Computed values

Compound, Symmetry, System, Theory, Remark, Result
trigonal MgZn₃Se₂Te₂, P3m1, P = 2 GPa, HSE06 hybrid DFT, -, calculated VBM–CBM gap 1.78 eV
hexagonal SrIrAs, P6₃/mmc, -, DFT (PBEsol), without LO-TO splitting, highest Γ-point phonon frequency 248 1/cm
monoclinic NaIn₂I₂Cl, C2/c, -, DFT (PBEsol), -, hole conductivity effective mass (directional harmonic mean) 0.527 m0; Hill shear modulus 7.42 GPa; E_Hill 19.66 GPa; highest Γ-point phonon frequency of the simulation cell 203.3 1/cm; Hill-averaged Poisson ratio 0.324; aggregate compressional wave velocity V_P 2.466 km s⁻¹
orthorhombic InB₄Sb₅, Imm2, -, SevenNet-0 (machine-learned potential), -, min. optical phonon freq. at Γ (imag. as negative) 42.73 1/cm
Zn4OTe3, P-43m, -1.5% biaxial strain in the (001) plane, optB88-vdW, -, elastic strain energy 2.236 meV atom⁻¹; mean biaxial stress (tension positive) -0.897 GPa
tetragonal HfPtPdCu, I4̄m2, -, AM05, -, ΔE_f -0.78 eV/atom
tetragonal Hf₂Pd₃Ag, P4mm, uniaxial [001] strain of +0.5%, BEEF-vdW, -, V/N 17.8 Å³/atom
triclinic Cd₄Zn₂Se₂Te₃S, P1, -1% (100) biaxial strain, DFT (PBEsol), -, elastic strain energy 1.633 meV atom⁻¹; mean biaxial stress (tension positive) -0.938 GPa
orthorhombic ordered W₀.₅Mo₀.₅Rh, Cmmm, -, DFT (PBEsol), -, ΔE_f -0.20 eV/atom
cubic W₃Mn, Fm3̄m, -, r2SCAN meta-GGA, -, crystal density 16.66 g/cc; mean nearest-neighbour distance 2.698 Å; a 6.230 Å; mean bond length between the Mn site and its 8 nearest neighbours 2.698 Å
In2BP3, Imm2, -, MACE-MPA-0+D3(BJ) (machine-learned potential), -, V/N 20.2 Å³/atom
monoclinic Cs₄AuAgAs₂, C2/m, -, r2SCAN+D3(BJ)-ATM, -, hole conductivity effective mass (directional harmonic mean) 1.106 m0
hexagonal CsLiS, P6₃/mmc, -, PET-OMAD-S (machine-learned potential), -, ΔE_f -1.17 eV/atom
rhombohedral CaSc₂SnO₆, R3, -, DFT (PBEsol), -, elastic stiffness coefficient c13 100.0 GPa; elastic stiffness coefficient c33 216.5 GPa; elastic stiffness coefficient c44 71.10 GPa; Hill-averaged Poisson ratio 0.305; aggregate compressional wave velocity V_P 7.370 km s⁻¹; S-wave velocity of the polycrystalline material 3.900 km s⁻¹
CuAgIn4, P4/mmm, -, DFT (PBEsol), without LO-TO splitting, highest Γ-point phonon frequency 166 1/cm
rhombohedral CuGePSe, R3m, -, PET-OMat-S (machine-learned potential), -, ΔE_f -0.16 eV/atom